First-principles data

With HLE17, we obtain for Ni2Se3 in P21/m a calculated band-gap energy of 0.0 eV.

With WC, we obtain for Zr2GeSiO8 in I-4 a calculated band-gap energy of 4.0 eV.

With GLLB-SC, we obtain for monoclinic AlGaInScAs₄ in Pm, #6 a calculated band-gap energy of 1.2 eV.

With HSE06+D3(BJ), we obtain for monoclinic PtReS₂Se₂ in Cm, #8 (fixed TaPtS₂Se₂ cell) a calculated band-gap energy of 0.0 eV.

With PBEsol+DMFT, we obtain for NaSrCoH6 in F-43m a calculated band-gap energy of 2.1 eV.

Calculations on PbLa2Nb2O9 in I4/mmm with HSE06 yield a calculated band-gap energy of 2.6 eV.

Calculations on rhombohedral LuNa₃Cl₆ in R3̄, #148 with HSE06 yield a calculated band-gap energy of 6.9 eV.

Calculations on monoclinic Ni₇Ru₃ in C2/m, #12 with HSE06 yield a calculated band-gap energy of 0.0 eV.